At the RPBE + dilute-defect thermodynamics level, Hf2Si (space group I4/mcm) (0.2 at.% excess Hf) (remark: the same calculation in r2SCAN missed its lab check on diffusion in compounds; a lower path may exist) shows an effective diffusion activation energy, interstitial Hf, c direction, 300 °C, including formation and migration contributions of 6.74 eV.